Formula & Method & Remark & Valence offset (film less substrate) [eV] & Conduction offset (film less substrate) [eV] & experiment \\
\hline
film of BAs (110) on rhombohedral Ga$_2$O$_3$ (01$\bar{1}$2) & r²SCAN+rVV10 with HSE06 band edges & - & 4.43 & 1.55 & - \\
film of Cu$_2$CdGeSe$_4$ (001) on tetragonal HfO$_2$ (001) & r²SCAN+rVV10 with HSE06 band edges & - & 4.32 & -1.15 & - \\
film of MgAl$_2$O$_4$ (100) on tetragonal ZrO$_2$ (001) & r²SCAN+rVV10 with HSE06 band edges & - & -0.943 & 0.635 & - \\
film of RbDyO$_2$ (0001) on Al$_4$C$_3$ (0001) & r²SCAN+rVV10 with HSE06 band edges & 4f levels left out & 1.64 & 4.54 & - \\
film of GaP (111)B on AlP (111)A, fit 3 & r²SCAN+rVV10 with HSE06 band edges & - & 0.689 & 0.637 & the interface of AlP with GaP (zincblende): valence band offset 0.55 eV (GaP's edge is the higher) \\
film of La$_4$Ti$_3$O$_{12}$ (10$\bar{1}$4) on ZnO (11$\bar{2}$0) & r²SCAN+rVV10 with HSE06 band edges & - & -0.112 & 1.86 & - \\
film of ZnAl$_2$Te$_4$ (100) on InP (100) & r²SCAN+rVV10 with HSE06 band edges & - & -0.237 & 0.577 & - \\
Fm-3m MnSe(100) on Fd-3m Ge(100) & r²SCAN+rVV10 with HSE06 band edges & - & -1.10 & 0.427 & - \\
film of GaP (110) on Bi$_2$SiO$_5$ (110) & r²SCAN+rVV10 with HSE06 band edges & - & 2.09 & 0.564 & - \\
I-42d CuAlS2(101) on P-3m1 HfS2(0001) & r²SCAN+rVV10 with HSE06 band edges & - & 0.764 & 2.05 & - \\
film of Cu$_2$CdSiS$_4$ (010) on Sb$_2$Te$_2$Se (0001) & r²SCAN+rVV10 with HSE06 band edges & - & -1.20 & 0.955 & - \\
Ima2 Sr2In2O5(100) on P4/nmm LaCuOSe(100) & r²SCAN+rVV10 with HSE06 band edges & - & -0.912 & -1.24 & - \\